{"compound": "MoMgF5", "space_group": "No. 15", "system": "neutral missing Mg atom (v_Mg), 28-atom simulation cell, with respect to the elemental phases", "method": "HSE06", "remark": "not the ground state; doubtful: it includes the strain energy of another functional's geometry", "defect formation energy [eV]": 6.25}
{"compound": "Mo6BaTe8", "space_group": "No. 148", "system": "neutral missing Mo atom (v_Mo), 30-atom simulation cell, with respect to the elemental phases", "method": "PET-OMAD-S (machine-learned potential)", "defect formation energy [eV]": 1.96}
{"compound": "TlMnSbI6", "space_group": "P312", "system": "neutral H interstitial, 27-atom cell, from the pure elements", "method": "optB88-vdW", "remark": "doubtful: it includes the strain energy of another functional's geometry", "defect formation energy [eV]": 0.93}
{"compound": "VTi2Ge2", "space_group": "No. 127", "system": "neutral Ge-on-vanadium antisite defect (Ge_V), 30-atom simulation cell, with respect to the elemental phases", "method": "WC", "remark": "doubtful: it includes the strain energy of another functional's geometry", "defect formation energy [eV]": 1.50}
{"compound": "Ga2PdRhLa", "space_group": "No. 129", "system": "neutral missing Rh atom (v_Rh), 30-atom simulation cell, with respect to the elemental phases", "method": "PBEsol", "defect formation energy [eV]": 1.69}
{"compound": "CuGa4AlTe8", "space_group": "P-42m", "system": "neutral Te interstitial, 28-atom cell, from the pure elements", "method": "vdW-DF3-opt2", "remark": "doubtful: it includes the strain energy of another functional's geometry", "defect formation energy [eV]": 2.10}
{"compound": "Ca5Sn2Sb", "space_group": "I4/mcm", "system": "neutral N interstitial, 32-atom cell, from the pure elements", "method": "r2SCAN", "defect formation energy [eV]": -1.68}
{"compound": "Al6WTi", "space_group": "No. 12", "system": "neutral missing Al atom (v_Al) (next to 8 Al, 3 Ti and 1 W), 24-atom simulation cell, with respect to the elemental phases", "method": "r2SCAN", "defect formation energy [eV]": 2.35}
{"compound": "Ti3Ta4NbC4", "space_group": "P3m1", "system": "neutral Ti-on-Ta antisite (site 3 of 4), 48-atom cell, from the pure elements", "method": "HSE06", "remark": "doubtful: it includes the strain energy of another functional's geometry", "defect formation energy [eV]": -0.01}
{"compound": "Al3B3P4As2", "space_group": "P3m1", "system": "neutral B vacancy (next to 4 P), 48-atom cell, from the pure elements", "method": "r2SCAN", "remark": "doubtful", "defect formation energy [eV]": 2.28}
{"compound": "Ni2Ge", "space_group": "No. 189", "system": "neutral missing Ge atom (v_Ge) (site 1 of 2), Ge-rich environment, 27 atoms per supercell", "method": "LDA", "remark": "doubtful: it includes the strain energy of another functional's geometry", "defect formation energy [eV]": 3.16}
{"compound": "AgFrF5", "space_group": "No. 12", "system": "neutral missing F atom (v_F) (site 2 of 3), 28-atom simulation cell, with respect to the elemental phases", "method": "PET-MAD-S 1.6 (machine-learned potential)", "defect formation energy [eV]": 1.28}
{"compound": "Sn3MoS4Te4", "space_group": "No. 8", "system": "neutral interstitial Mo (Mo_i), 24-atom simulation cell, with respect to the elemental phases", "method": "PET-OMAD-S (machine-learned potential)", "defect formation energy [eV]": 0.03}
{"compound": "Ca3Mg7Ag4", "space_group": "C2/m", "system": "neutral Mg vacancy (site 3 of 4), 42-atom cell, from the pure elements", "method": "MACE-MPA-0 (machine-learned potential)", "defect formation energy [eV]": 1.01}
{"compound": "Cd4BeSSe4", "space_group": "No. 160", "system": "neutral missing Se atom (v_Se) (site 3 of 4), 40-atom simulation cell, with respect to the elemental phases", "method": "HSE06", "remark": "doubtful: it includes the strain energy of another functional's geometry", "defect formation energy [eV]": 2.87}
{"compound": "Sc6Si2Te3Se", "space_group": "No. 2", "system": "neutral Te-on-Sc antisite defect (Te_Sc) (next to 1 Se, 2 Si and 3 Te), 36-atom simulation cell, with respect to the elemental phases", "method": "r2SCAN", "defect formation energy [eV]": 2.97}